DFT results

| compound | system | method | remark | result |
|---|---|---|---|---|
| 4H-SiC(000-1) surface with each topmost C atom terminated by one H atom | etch step (*Si)3CH + HCl(g) → (*Si)2CH2 + *SiCl (HCl breaking the C-Si back bond), simulation cell of 0.98 nm² | r2SCAN+rVV10 | on the hexagonally stacked one of this polytype's two terraces | zero-point correction to the adsorption energy before reaction 0.01 eV |
| the reaction Al(CH3CH(CH3)O)Cl* → Al(CH3CH(CH3)O)* + Cl* on Al-terminated γ-TiAl(110) | - | rev-vdW-DF2 | this method missed its lab check | activation barrier from the adsorbed reactant 0.85 eV |
| amorphous hydrogenated silicon with 10 at.% hydrogen content (simulated as H12Si108) | reaction Si-H + H2 → Si-H + H2 of one molecule with one Si-H bond, site-averaged over 3 representative bonds | rev-vdW-DF2 on r2SCAN+rVV10 geometries | barely checked against measurements; a learned potential made the glass; some cells of the glass have a lower form; probably about 0.2 eV too low, to judge by coupled cluster on molecules | transition-state energy (relative to the free gas and the empty glass) 2.39 eV |
| InGaZnO4 with an amorphous structure | Ga atom (bonded to 4 O; 2.77 Å from the defect) at interstitial H (charge +1; as a hydroxyl; nearest metals In at 2.5 Å, In at 2.7 Å, In at 2.7 Å, Ga at 2.7 Å and Ga at 2.8 Å) | r2SCAN | such values missed their lab check; a learned potential made the glass | quadrupole coupling C_Q of ⁷¹Ga -11.5 MHz; field-gradient asymmetry η 0.87 |
| an O vacancy near the interface of Al2O3 on Si(001) | 1.4 Å into the amorphous Al2O3 from interface 1, the upper (001) face of Si against Al2O3, total charge +1, reaction: H in the O vacancy → the vacancy + H on a nearby anion | r2SCAN + transition-state theory with a kT/h prefactor | one path at one site in one model; not checked against measurements | log10 of the zero-point-corrected forward rate per second (at 125 °C) -19.4; log10 of the zero-point-corrected forward rate per second (at 400 °C) -6.0 |
| hydrogenated amorphous silicon carbonitride (SiCN:H) with 21% H (modelled as Si46N32C26H28) | reaction Si-H + H2O → Si-OH + H2 of one molecule with one Si-H bond, at one 1.49 Å bond picked for a low transition state, with the attacked Si bonded to 1 H, 1 N and 2 C, and the leaving H to 1 Si | r2SCAN on r2SCAN+rVV10 geometries | not checked against measurements; the glass is a bond-switching model; this glass's gap and easiest reactions may be those of defects | energy of the molecule beside the bond before it reacts (relative to the free gas and the empty glass) -0.64 eV |
| the gas-phase dissociative electron attachment e⁻ + SnCl3Br → SnCl2Br⁻ + Cl | - | r2SCAN-D4//ωB97X-D3(BJ) | not checked against measurements | thermochemical threshold energy at 0 K -0.51 eV |
| F/NiSi(010) (coverage 14.2 atoms nm⁻², clean starting surface, Pnma cell with b shortest) | surface area of 1.13 nm² per cell | r2SCAN+rVV10 | a rebuilt layer, which a real surface needn't reach; from a provisional projection; the starting surface has a lower form | mean ICOHP of the intact back bonds to Ni, Si before the modification (surface Si bonded to 1 F of the added atoms) -2.22 eV; mean ICOHP of the intact back bonds to Ni, Si after the modification (surface Si bonded to 1 F of the added atoms) -2.42 eV |
| the reaction WO2I* → WOI* + O* on Si-terminated tetragonal WSi2(112) | - | harmonic transition-state theory on r2SCAN+rVV10//rev-vdW-DF2 | the same calculation in rev-vdW-DF2 missed its lab check on barriers; the saddle has no imaginary mode on a rigid slab | log10 of the forward rate constant in s⁻¹ (200 °C) -0.8; log10 of the forward rate constant in s⁻¹ (300 °C) 1.6; log10 of the forward rate constant in s⁻¹ (400 °C) 3.2 |
| reaction Ru(CH2CHCHCH2)(PhEt)* → Ru(CH2CHCHCH2)* + PhEt* on Ru(0001) precovered with 0.6 PhEt per nm² | 1.59 nm² cell, PhEt: ethylbenzene | harmonic transition-state theory on r2SCAN+rVV10//rev-vdW-DF2 | the same calculation in rev-vdW-DF2 missed its lab check on clean surfaces' barriers; may be too fast, as any rise to the separated fragments isn't counted | log10 of the forward rate constant in s⁻¹ (200 °C) 10.9; log10 of the forward rate constant in s⁻¹ (300 °C) 11.3; log10 of the forward rate constant in s⁻¹ (400 °C) 11.6; log10 of the reaction probability per collision from the gas (300 °C, if the layer doesn't block it) 0.0 |
| the first transition state in the aqueous cleavage of the Si-N bond of SiF3-NHSiH3 (a cluster model of silicon nitride) by HF | 3 further explicit waters, etchant at 1 mol/L, associative path; at this point: Si-F forms and 2 H transfers | ωB97M-V/SMD//B3LYP-D4 | - | Si-N Wiberg bond order (bond to the leaving group) 0.82; intrinsic atomic orbital charge on the central Si 2.04 e; intrinsic atomic orbital charge on the leaving N -1.20 e; Si-F Wiberg bond order (forming bond) 0.16 |
| gas-phase reaction between RhCl(PF3)2 and SiF2 yielding the insertion product Rh(SiClF2)(PF3)2 | - | PW6B95-D3(BJ)//ωB97X-D3(BJ) | the same calculation in ωB97M-V missed its lab check on transition metals' reaction enthalpies; the bond is only partly broken in the product | reaction enthalpy at 298 K -216.8 kJ/mol |
| dissociation of adsorbed TiBr3 into TiBr2* and Br* on Si-terminated C54 TiSi2(111) | - | harmonic transition-state theory on optB88-vdW//rev-vdW-DF2 | the same calculation in rev-vdW-DF2 missed its lab check on barriers | log10 of the forward rate constant in s⁻¹ (200 °C) 11.4; log10 of the forward rate constant in s⁻¹ (300 °C) 11.5; log10 of the forward rate constant in s⁻¹ (400 °C) 11.6; log10 of the backward rate constant in s⁻¹ (300 °C, per site at unit coverages) 11.0 |
| first intermediate in the aqueous cleavage of the Sn-N bond of Sn(OH)3-NHSn(OH)3 (a cluster model of the oxidised surface of a nitride of Sn) by HF2⁻ | 3 further explicit waters, etchant at 1 mol/L, a path on which the metal first binds the new group; at this point: with the bond whole and a new group other than water on the metal | ωB97M-V/SMD//B3LYP-D4 | - | Sn-N Wiberg bond order (bond to the leaving group) 0.46; intrinsic atomic orbital charge on the central Sn 1.96 e; intrinsic atomic orbital charge on the leaving N -0.96 e; Sn-F Wiberg bond order (new bond) 0.44 |
| gas-phase dissociative ionization e⁻ + GeF4(SMe2) → GeF3(SMe2)⁺ + F + 2 e⁻ | - | PBE0-D3(BJ)//ωB97X-D3(BJ) | not checked against measurements | thermochemical threshold energy at 0 K 11.65 eV |
| amorphous In-Ga-Zn oxide (In:Ga:Zn = 2:3:1) | Ga atom (bonded to 4 O; 3.77 Å from the defect) at an O vacancy (charge 0; the missing O was bonded to 1 In and 2 Ga; nearest metals Ga at 1.4 Å, Ga at 1.7 Å, In at 2.3 Å, Ga at 3.5 Å and Zn at 3.6 Å) | HSE06 on r2SCAN geometries | such values missed their lab check; a learned potential made the glass | quadrupole coupling C_Q of ⁷¹Ga -9.0 MHz |